Computed values

The etch step (*Si)SiF3 + HCl(g) → *SiH + SiClF3(g) (HCl breaking the last Si-Si back bond; once the site has reacted with 2 HF) on Si(111), with one H on each top Si atom (1.15 nm² cell) was studied in rev-vdW-DF2//r2SCAN+rVV10 (remark: not checked against measurements; other bonds change too), where its reaction energy with products still adsorbed, relative to the separated reactants equals -0.62 eV.
Within HSE06-D3(BJ)//r2SCAN+rVV10 with a CCSD(T) cluster correction, the reaction SiH3(g) + H* → SiH4(g) (abstraction by a radical) at a surface Ge atom next to Si on H-terminated Si(001)-(2×1) (2.36 nm² slab cell) (remark: not checked against measurements) is found to have an energy of the separated products relative to the separated reactants of -0.84 eV, an energy change from separated reactants to products still adsorbed on the surface of -1.12 eV and an energy required to desorb the gaseous product of 0.28 eV.
The reaction O-H* + Ru(tmm)(CO)3 → O-Ru(CO)3(tmm·H)* (Ru(tmm)(CO)3 = tricarbonyl(trimethylenemethane)ruthenium) on O-terminated TiN(111) with 1 ML O on the sites of the next N layer and H on 1/3 of the O atoms (lateral cell area: 0.93 nm²) was studied in r2SCAN+rVV10 (remark: not checked against measurements), where its energy change of reaction from isolated reactants to adsorbed products equals -0.66 eV.
Within rev-vdW-DF2, the elementary step CH2CHC* + O* → CHCHC* + OH* on Co(0001) (remark: not checked against measurements) is found to have a reaction energy with each species adsorbed separately of 0.26 eV.
Within rev-vdW-DF2, the reaction Pt(MeCp)* + H* → Pt* + MeCpH* on Pt(111) (MeCpH: 1-methylcyclopentadiene) (remark: this method puts whole depositions too far uphill) is found to have a reaction energy with each species adsorbed separately of 0.32 eV.
Within optB88-vdW//rev-vdW-DF2, SiCl* + * → Cl* + Si* on W(110), with * a surface site (remark: not checked against measurements) is found to have a reaction energy with each species adsorbed separately of -0.65 eV.
Within optB88-vdW//r2SCAN+rVV10, the reaction SiPh(OMe)3 → C9H13O3Si* + H* (by C-H scission; SiPh(OMe)3 = trimethoxy(phenyl)silane) on Cu (111), bare (lateral cell area: 1.48 nm²) (remark: not checked against measurements) is found to have an energy change of reaction from isolated reactants to adsorbed products of -0.25 eV.
Within rev-vdW-DF2 on r2SCAN+rVV10 geometries, the reaction Si-O + H2 → Si-H + H-O of one molecule with one Si-O bond in borophosphosilicate glass (Si28B6P4O75, B:P:Si = 3:2:14) (3 typical bonds, averaged) (remark: the same calculation in r2SCAN+rVV10 missed its lab check on reaction energies; the glass is a bond-switching model) is found to have an E(product) − E(empty glass) − E(free molecule) of 1.22 eV.
the reaction SiFI3* → SiFI2* + I* on Si-terminated NiSi2(111) was studied in r2SCAN+rVV10//rev-vdW-DF2 (remark: not checked against measurements), where its reaction energy with each species adsorbed separately equals -1.29 eV.
Within RPBE//rev-vdW-DF2, loss of the F ligand from Al(CH3CH(CH2)CH3)F* to form Al(CH3CH(CH2)CH3)* and F* on Al-terminated gamma-TiAl(110) (remark: this method puts whole depositions too far uphill) is found to have a reaction energy with each species adsorbed separately of 0.31 eV.
Within rev-vdW-DF2, c-[C(CH(CH3)2)CH(O)CHC(CH3)CHCH]* → c-[C(CH(CH3)2)CH(O)CHC(CH2)CHCH]* + H* on Ru(0001) (remark: not checked against measurements) is found to have a reaction energy with each species adsorbed separately of -0.63 eV.
the surface reaction CHCHC_ads → CCHC_ads + H_ads on C54-type TiSi2(131) terminated by both Si and Ti atoms (axis convention a < b < c) was studied in optB88-vdW//rev-vdW-DF2 (remark: not checked against measurements), where its reaction energy with each species adsorbed separately equals 0.27 eV.
Within optB88-vdW//rev-vdW-DF2, the reaction Ni(cyclo[C(CHCH3)CHCHCHCH])* → Ni* + cyclo[C(CHCH3)CHCHCHCH]* on Ni-terminated δ-Ni2Si(100) (axes b < a < c) (remark: this method puts whole depositions too far uphill) is found to have a reaction energy with each species adsorbed separately of 0.52 eV.
Within RPBE//rev-vdW-DF2, the reaction Rh(C2H5)Cl2* → RhCl2* + C2H5* on Rh(111) (remark: this method puts whole depositions too far uphill) is found to have a reaction energy with each species adsorbed separately of -0.02 eV.
the surface step AlCl2* + CoCl2* → AlCl3* + CoCl* on the Al/Co-terminated (110) face of CoAl was studied in r2SCAN+rVV10//rev-vdW-DF2 (remark: this method puts whole depositions too far uphill; the energy of spin polarization is rev-vdW-DF2's; the program warned about an electronic state; the slab's lower magnetic state isn't used), where its reaction energy with each species adsorbed separately equals 0.21 eV.
The etch step (*N)2Si(OH)2 + H2O(g) → (*N)Si(OH)3 + *NH (H2O breaking the Si-N back bond; once the site has reacted with 1 H2O; the site also has a dative bond to *NH2) on β-Si3N4 (0001) slab with 6.0 surface NH2 and 6.0 surface NH per square nanometer (lateral cell area of 1.50 nm²) was studied in r2SCAN+rVV10 (remark: not checked against measurements; other bonds change too), where its reaction energy ΔE_r from the isolated reactants to the product equals -1.44 eV and its energy of reaction at the most stable site found, referenced to the separated reactants equals -1.68 eV.
Within r2SCAN+rVV10//rev-vdW-DF2, the reaction MoO2Br2* → MoO2Br* + Br* on Mo(321) (remark: this method puts whole depositions too far uphill) is found to have a reaction energy with each species adsorbed separately of -0.59 eV.
Within optB88-vdW//rev-vdW-DF2, the reaction CHCCHCO* → CCCHCO* + H* on Si-terminated CoSi2(111) (remark: not checked against measurements) is found to have a reaction energy with each species adsorbed separately of 0.78 eV.
Within optB88-vdW//rev-vdW-DF2, the reaction Al(CH3CH(CH2)CH3)2(dmap)* → Al(CH3CH(CH2)CH3)2* + dmap* on Al-terminated θ-CuAl2(001) (dmap: 1-dimethylamino-2-propoxide) (remark: this method puts whole depositions too far uphill) is found to have a reaction energy with each species adsorbed separately of 0.09 eV.
the reaction Al(MeCp)I2* → AlI2* + (MeCp)* on Al/Sc-terminated Al3Sc(111) was studied in RPBE//rev-vdW-DF2 (remark: this method puts whole depositions too far uphill), where its reaction energy with each species adsorbed separately equals -0.38 eV.
the fragmentation of Ir(211)-bound SiH2OC(CF3)(CHC(CF3)(O)) into SiH2 and hexafluoroacetylacetonate (hfac) adsorbates (hfac: hexafluoroacetylacetonate) was studied in r2SCAN+rVV10//rev-vdW-DF2 (remark: not checked against measurements; a pose with a barely broken bond is lower), where its reaction energy with each species adsorbed separately equals 0.00 eV.
F loss from adsorbed MoNF3 to give MoNF2* and F* on β-Mo2N(001) with Mo/N termination was studied in RPBE//rev-vdW-DF2 (remark: this method puts whole depositions too far uphill), where its reaction energy with each species adsorbed separately equals 0.38 eV.
Within HSE06-D3(BJ)//r2SCAN+rVV10, the reaction O-H* + Hf(OtBu)4 → O-Hf(OtBu)3* + tBuOH (Hf(OtBu)4 = tetrakis(tert-butoxo)hafnium) at a full inhibitor layer of aniline (bound by aniline + OH* → C6H6N* + H2O; 4.2 per nm²) on amorphous HfO2 surface bearing 6.7 OH groups per nm² (lateral cell area: 1.19 nm²) (remark: not checked against measurements; a surface atom is drawn up, over an unknown barrier; one patch of a glass that a learned potential made; the separated products may be too high) is found to have a reaction energy between isolated reactants and isolated products of 0.98 eV.
The reaction CH3* + H* → CH2* + H2(g) (elimination from an adsorbed fragment; the group's H leaves with the other site's H) at two bonded surface atoms (Ga-CH3 and N-H) on otherwise clean GaN(10-10) (1.32 nm² cell) was studied in r2SCAN+rVV10 (remark: not checked against measurements; other bonds change too), where its reaction energy to the separated products equals 2.74 eV, its E_rxn, adsorbed final state, no desorption equals 2.68 eV and its energy required to desorb the gaseous product equals 0.06 eV.
CH2NH_ad → CHNH_ad + H_ad on IrSi (011) (Si-terminated, axes b < a < c) was studied in rev-vdW-DF2 (remark: not checked against measurements), where its reaction energy with each species adsorbed separately equals -0.22 eV.
*CH3C(C)CH → *CH3CC + *CH on the Al-terminated (100) facet of RuAl was studied in rev-vdW-DF2 (remark: not checked against measurements), where its reaction energy with each species adsorbed separately equals 0.97 eV.
Within rev-vdW-DF2//r2SCAN+rVV10, the reaction [C4H9S]* + MoO2Cl2 → Cl* + [C4H9S]MoO2Cl at a full inhibitor layer of butanethiol (bound by BuSH + OH* → C4H9S* + H2O; 4.1 per nm²), less one molecule per cell, on a-MoO3 surface (4.1 OH nm⁻²) representing the native oxide of molybdenum (lateral cell area: 1.46 nm²) (remark: not checked against measurements; its electronic state is in doubt; one patch of a glass that a learned potential made) is found to have a reaction energy between isolated reactants and isolated products of 0.23 eV.
The reaction Y-O + H2O → Y-OH + H-O of one molecule with one Y-O bond in Y2Si2O7 (amorphous) (3 typical bonds, averaged) was studied in rev-vdW-DF2 on r2SCAN+rVV10 geometries (remark: the same calculation in r2SCAN+rVV10 missed its lab check on reaction energies; a learned potential made the glass; the search is unsure in glasses with a metal; many such bonds gave no path; at some sites the attacked bond doesn't fully break), where its E(product) − E(empty glass) − E(free molecule) equals 0.24 eV.
Within ωB97M-V//r2SCAN+rVV10, the reaction O-H* + MoOF4 → O-MoF4(OH)* on amorphous Ta2O5 surface bearing 4.7 OH groups per nm² (lateral cell area: 1.27 nm²) (remark: not checked against measurements; one patch of a glass that a learned potential made; other bonds change too; the slab has a lower form) is found to have a reaction energy from the separated reactants to the adsorbed products, with the surface annealed of -1.24 eV.
Within HSE06-D3(BJ)//r2SCAN+rVV10, the reaction O-H* + Ru(tmm)(CO)3 → O-Ru(CO)3(tmm·H)* (Ru(tmm)(CO)3 = tricarbonyl(trimethylenemethane)ruthenium) at a full inhibitor layer of (tert-butyl)(dimethylamino)dimethylsilane (bound by SiMe2(tBu)(NMe2) + H* → SiC6H15* + C2H7N; 2.1 per nm²) on amorphous SiO2 surface bearing 4.1 OH groups per nm² (lateral cell area: 1.45 nm²) (remark: not checked against measurements; one patch of a glass that a learned potential made; the slab has a lower form) is found to have an energy change of reaction from isolated reactants to adsorbed products of 0.42 eV.
the reaction H2O* + O* → 2 OH* on Si-terminated hexagonal MoSi2(10-11) was studied in RPBE//rev-vdW-DF2 (remark: not checked against measurements), where its reaction energy with each species adsorbed separately equals -0.67 eV.
*CH2CH → *CH2 + *CH on the Al-terminated (110) facet of Al3Ta was studied in rev-vdW-DF2 (remark: not checked against measurements), where its reaction energy with each species adsorbed separately equals 0.07 eV.